{"compound": "gas-phase dissociative ionization e⁻ + MoCp(CO)(NO) → Mo(CO)(NO) + Cp⁺ + 2 e⁻", "method": "B2GP-PLYP-D3(BJ)//ωB97X-D3(BJ)", "remark": "not checked against measurements; the double hybrid and the other functionals disagree; a ground state's spin is unsure; spin-contaminated", "thermochemical threshold E_th(0 K) [eV]": 13.81}
{"compound": "C interstitial at the asymmetric Σ75 (3 -4 0)/(2 -11 10) grain boundary in fcc Ir (misorientation 52.2°)", "system": "site at rank 19 of 160 in descending stability according to a machine-learned interatomic potential, solute atoms per area 0.9 nm⁻²", "method": "DFT (PBEsol)", "remark": "not checked against measurements", "segregation energy, E_seg = E(segregated) − E(most stable site in bulk Ir) [eV]": -1.21}
{"compound": "CF3 on clean Ru(0001)", "system": "associative (non-dissociative) adsorption at 0.99 nm⁻²", "method": "r2SCAN+rVV10", "Bader charge on the adsorbate (net, positive for electron loss) [e]": -0.52, "work function shift upon adsorption [eV]": 0.18, "absolute net spin population of the adsorbate from Hirshfeld analysis [μB]": 0.00}
{"compound": "Al(N(CH3)2) adsorbed on Al-terminated Al3Ti(110)", "method": "rev-vdW-DF2", "remark": "this method missed its lab check", "formation energy relative to Al(s), CH4(g), NH3(g) and H2(g) [eV]": 0.95}